Simulation summary

1. wurtzite-type Al0.75Y0.25N(0001) capacitor with N-terminated TaN(111) electrodes at zero bias, 8 cation layers thick, ordered alloy with zigzag minority-cation chains, rock-salt TaN strained to match the film, abrupt single-domain model, interface with the polarization pointing away from it: r2SCAN+rVV10 (remark: not checked against measurements; the electrode is strained by up to 7.8%; an electrode reconstructed) area-normalised count of contacts from film aluminum to electrode tantalum 16.1 per nm², shortest contact distance between film Al and electrode Ta atoms 2.80 Å, interatomic distance averaged over Al(film)···Ta(electrode) contacts 3.09 Å, area-normalised count of contacts from film yttrium to electrode tantalum 21.5 per nm², shortest contact distance between film Y and electrode Ta atoms 3.73 Å, interatomic distance averaged over Y(film)···Ta(electrode) contacts 4.04 Å